Computed values

- Al1 In1 Ni2 Pt2 Ti2 (No. 115): optB88-vdW mean density of states in a window of roughly ±0.2 eV centred on EF 0.827 states/eV per atom
- Al1 Mn1 Ni1 Ru1 (No. 216), uniaxial [001] strain of +2.25%: r2SCAN+rVV10 mean density of states in a window of roughly ±0.2 eV centred on EF 0.406 states/eV per atom, average Fermi velocity 1.915 10⁵ m/s, spin polarization around the Fermi energy 77.47 %, maximum local spin moment 3.478 Bohr magnetons, E(ε) − E(0) 3.746 meV atom⁻¹, σ_uniaxial (tensile > 0) 4.096 GPa
- Al5 As1 N2 P2 (No. 160), uniaxial [1-100] strain of -1%: DFT (PBEsol) mean density of states in a window of roughly ±0.2 eV centred on EF 0.081 states/eV per atom, E(ε) − E(0) 0.549 meV atom⁻¹, σ_uniaxial (tensile > 0) -1.082 GPa
- Sc2NiAl (P4/mmm), on the lattice of Sc2NiIn: DFT (LDA) mean density of states in a window of roughly ±0.2 eV centred on EF 0.688 states/eV per atom
- Ge3 Ru2 Si1 (No. 156), fixed Sn2SiGe3 cell: HSEsol+SOC (remark: doubtful: a control may not isolate what it is meant to, or may not be quite as described) mean density of states in a window of roughly ±0.2 eV centred on EF 0.378 states/eV per atom
- As1 In4 N2 P1 (No. 6), +6.75% [010]/[001] shear strain: DFT (LDA) mean density of states in a window of roughly ±0.2 eV centred on EF 0.143 states/eV per atom, E(ε) − E(0) 8.746 meV atom⁻¹, shear stress 1.993 GPa
- Re1 S3 Ta1 Te1 (No. 156): GW (G0W0@PBE) mean density of states in a window of roughly ±0.2 eV centred on EF 0.781 states/eV per atom
- Cu5Ga (Cmmm), +2% biaxial strain in the (001) plane, other dimensions held: rVV10 mean density of states in a window of roughly ±0.2 eV centred on EF 0.319 states/eV per atom